First-principles data

crystal  symmetry  system  theory  remark  heat of formation [eV per atom]  lab value
BiSbSe₃  P1̄, no. 2  -  r2SCAN meta-GGA  -  -0.32  -
MgIr2Ge2  Pmmn  -  DFT (PBEsol)  -  -0.35  -
MgAgGaTe3  Cm  -  r2SCAN meta-GGA  -  -0.55  -
Ti₅Mo₆Cu  Immm, no. 71  -  r2SCAN meta-GGA  -  0.07  -
HfSb  P6₃/mmc, no. 194  -  OFR2  -  -0.51  -
NiLu₂S₄  Fd3̄m, no. 227  -  PET-OMat-S (machine-learned potential)  not the ground state  -1.43  -
La₂PdZnAs₂O₂  P4̄m2, no. 115  -  MACE-MPA-0 (machine-learned potential)  -  -1.92  -
Nb₂MoGe₂  P4/mbm, no. 127  -  r²SCAN+D3(BJ)-ATM  -  -0.36  -
VMnNi₂  I4/mmm, no. 139  -  DFT (PBEsol)  doubtful  -0.19  -
TaC  P6₃/mmc, no. 194  started as NiAs type  r2SCAN meta-GGA  -  -0.38  TaC (fcc, Fm-3m): formation enthalpy -150.7 kJ/mol (298 K)
Ni3C  R-3c  -  OFR2  doubtful: it includes the strain energy of another functional's geometry  0.01  Ni3C (hexagonal, R-3c): formation enthalpy 36 kJ/mol (298 K)
Sr2NiO4  I4/mmm  spins ferromagnetic  DFT-LDA  doubtful: it includes the strain energy of another functional's geometry  -2.45  -
ScNbMnFe  P4̄3m, no. 215  -  r2SCAN meta-GGA  doubtful: it includes the strain energy of another functional's geometry  0.15  -
SrPdF6  R-3  -  HSE06 hybrid DFT  -  -2.43  -
La₃Al₄Ge₂  C2/m, no. 12  -  HSE06 hybrid DFT  -  -0.75  -
VMo₂NbO₈  P2/m, no. 10  -  r2SCAN meta-GGA  -  -2.37  -
AgPd₂Sn₄  R3̄m, no. 166  -  r2SCAN meta-GGA  -  -0.27  -
Sr2Y2O2S3  C2/m  -  DFT-LDA  doubtful: it includes the strain energy of another functional's geometry  -2.92  -
MgBi₂N  P6₃/mmc, no. 194  -  DFT (PBEsol)  -  0.42  -
MnCoN₂  I4̄2d, no. 122  -  RPA@r²SCAN  -  0.02  -
Ag8SF6  R-3  -  PET-MAD-S 1.6+D3(BJ) (machine-learned potential)  -  -0.97  -
C₂H₁₂In₂N₂  P2₁/c, no. 14  -  rVV10  -  0.00  -
Ru₅NiAl₆  Cmmm, no. 65  -  r2SCAN meta-GGA  -  -0.75  -
GaNbO4  Cmmm  -  DFT (PBEsol)  -  -2.36  -
Mg₆S₅Se  C2/m, no. 12  -  HSE06 hybrid DFT  -  -1.53  -
Zr₂ZnC  P6₃/mmc, no. 194  -  DFT (PBEsol)  -  -0.55  -
CoRu₃Ni₃  Imm2, no. 44  -  r2SCAN meta-GGA  doubtful: it includes the strain energy of another functional's geometry  0.15  -
RuW3C2N2  P3m1  -  r2SCAN meta-GGA  -  0.00  -
Pb₃O₂Br₂  C2/m, no. 12  -  r2SCAN meta-GGA  -  -1.16  Pb3O2Br2 (Pnma): formation enthalpy -738.06 kJ/mol
Fe₆MnGe  P4/mmm, no. 123  -  PET-OMat-S (machine-learned potential)  -  -0.02  -
InGaS₂Se  Cmc2₁, no. 36  -  r²SCAN+D3(BJ)  -  -0.81  -
MgZrRuRh  P4̄3m, no. 215  -  r2SCAN meta-GGA  -  -0.60  -